Crystal; Space group; Case; Functional; Remark; Result
electron-impact fragmentation of RuCl(CO)4 gas into the anion RuCl(CO)3⁻ and the cation CO⁺; -; -; PBE0-D3(BJ)//ωB97X-D3(BJ); not checked against measurements; thermochemical threshold at 0 K 12.34 eV
tetragonal BaTiO3; P4mm; interstitial Mg; DD-RSH-CAM; "the perfect host is probably unstable at 0 K; a lower state may be missing; this method missed its lab check on levels"; "E_ZPL (hole capture, initial charge +1) 3.84 eV; dFC (hole capture, initial charge state +1) 1.02 eV; average vibrational quantum for hole capture by a center of charge +1 87 meV; HR factor S, lower limit (h⁺ capture, charge state +1) 11.7; classical hole capture barrier from the configuration coordinate diagram (initial charge +1) 1.95 eV; emission maximum assuming radiative hole capture by a center of charge +1 2.82 eV"
hydroxylated α-cristobalite SiO2(101) with 4.9 single silanols per nm²; -; reaction O-H* + Hf(MeCp)2Me(OMe) → O-Hf(MeCp)Me(OMe)* + MeCpH (first ligand exchange), 1.63 nm² simulation cell; rev-vdW-DF2//r2SCAN+rVV10; not checked against measurements; "energy of adsorption before reaction, with negative values for bound states -1.04 eV; ΔE_rxn from the separated reactants to the separated products -0.57 eV; E(separated products, best site found) − E(separated reactants) -0.91 eV; E_rxn with the gaseous product still adsorbed, relative to the separated reactants -0.63 eV; desorption energy of the gaseous product 0.06 eV"
clean Mo(110); -; intact adsorbed CO2, θ = 0.89 nm⁻²; r2SCAN on r2SCAN+rVV10 geometries; at best metastable, as a reacted form is lower; Φ (with adsorbate) 4.85 eV
rock salt AlN with Ti on 4.17% of the cation sites and C on 4.17% of the anion sites; -; stress-free, one quasi-random Al46Ti2C2N46 cell; r2SCAN+rVV10; -; "Al effective coordination number 6.0; mean Al bond length 2.025 Å; Ti effective coordination number 5.7; mean Ti bond length 2.050 Å; N effective coordination number 6.0; mean N bond length 2.026 Å"
substitutional N at the O site in low-density amorphous InGaZnO4 (ρ = 5.53 g/cm³); -; O site originally coordinated by Ga (1.90 Å), two Zn (2.02 and 2.12 Å) and In (2.11 Å); HSE06 (relaxed in HSE06); "a learned potential made the glass; not checked against measurements, and a related check on crystals missed; the RPA puts such levels lower in energy; one site in one model"; transition level (+/-) below Ec 0.94 eV
interstitial boron at the commensurate interface between Ru(0001) and silicon-terminated CoSi2(111); -; one solute atom per 0.86 nm², with Ru strained 2% and 2% to fit a 7:13 surface-cell match at 5.2° rotation; RPBE; "the same calculation in r2SCAN missed its lab check; an idealized interface, with no sites tried inside the Ru; the conductor would break within itself first"; Rice-Wang change in cleavage work per impurity atom (negative when embrittling), impurity left on the CoSi2 side of the cleaved interface 0.98 eV
amorphous oxide with a metal composition of In:Ga:Zn = 10:1:1; -; "O atom (bonded to 4 In; 2.69 Å from the defect) at an O vacancy (charge 0; the missing O was bonded to 3 In; nearest metals In at 1.7 Å, In at 2.1 Å, In at 2.1 Å, In at 3.1 Å and In at 3.6 Å)"; HSE06 on r2SCAN geometries; "such values missed their lab check; a learned potential made the glass"; ¹⁷O quadrupolar coupling constant C_Q 2.99 MHz
gas-phase reaction ScCp3 + NH3 → ScCp2(NH2) + CpH; -; -; transition-state theory on ωB97M-V//PBE0-D3(BJ); "not checked against measurements; the barrier from the reactants' complex may be much higher"; "log10 of the pseudo-first-order rate constant in s⁻¹ at 100 Pa of co-reactant and 200 °C -0.8; log10 of the pseudo-first-order rate constant in s⁻¹ at 100 Pa of co-reactant and 300 °C -0.2; log10 of the pseudo-first-order rate constant in s⁻¹ at 100 Pa of co-reactant and 400 °C 0.3"
gaseous ZrMeCl⁻; -; doublet, anion of: chloro(methyl)zirconium; ωB97M-V//ωB97X-D3(BJ); -; electronic energy of the S = 3/2 state relative to the S = 1/2 state 0.39 eV
4H-SiC; P63mc; vacancy of C, 4H polytype, charge +2, on the C site with 4 Si at 1.89 Å; DFT-r2SCAN; the vacancy's electrons may be shared out unevenly; "avg. Bader charge (3 Si sites, 2.0 Å from defect center) 2.22 e; atoms-in-molecules (AIM) charge of one silicon atom 2.1 Å from the defect's center 2.36 e; avg. Bader charge (12 C sites, 3.1 Å from defect center) -2.70 e"
gas-phase reaction CH3CH(CH3)CH(CH3)CH3 → CH3CH(CH3)CHCH3 + CH3; -; -; a collision-limit estimate on ωB97M-V//PBE0-D3(BJ) with Lindemann falloff; not checked against measurements; upper bound on the rate constant as log10(k/s⁻¹), 300 °C, 100 Pa N2 -13.1
tetragonal MoSi2; -; Sn_Mo; DFT-r2SCAN; not checked against measurements; "algebraically smallest eigenvalue of Pij, the elastic dipole tensor (positive if the crystal expands) 6.1 eV; median of the three elastic dipole tensor eigenvalues (positive when the crystal tends to expand) 21.1 eV; largest principal value of the elastic dipole tensor (positive for lattice expansion) 21.1 eV"
amorphous oxide with a metal composition of In:Ga:Zn = 2:3:1; -; Ga atom (bonded to 4 O at 1.83 to 1.93 Å), pristine structure from quench run 2; r2SCAN with semicore states; "such values missed their lab check; a learned potential made the glass"; ⁷¹Ga quadrupolar coupling constant C_Q -26.6 MHz
baddeleyite-type HfO2; -; v_Hf, charge -4, atom: O with 2 Hf at 1.93 to 1.99 Å, 2.1 Å from the defect; HSE06 ΔSCF on r2SCAN geometries; such values missed their lab check; "O 1s core-level shift relative to the same site in the perfect crystal -1.86 eV; O 1s core-level shift with respect to the site-averaged pristine bulk value -2.12 eV"
one Ti atom on free-standing pristine monolayer 1H-MoS2, at 6% biaxial tension; -; -; rev-vdW-DF2 on r2SCAN+rVV10 geometries; "the same calculation in r2SCAN+rVV10 missed its lab check; may not be converged; the highest hop lies on one face, not in the crossing"; energy at the penetration transition state, referenced to the free atom -2.79 eV